First-principles data

According to optB88-vdW//r2SCAN+rVV10, tricarbonyl(cycloheptatriene)molybdenum adsorbed on a full inhibitor layer of ethanol (bound by EtOH → C2H5O* + ½ H2; 6.7 per nm²) on bare TiN(100) (1.78 nm² cell) (remark: not checked against measurements; its electronic state is in doubt) has a molecular adsorption energy (negative if bound) of -0.62 eV.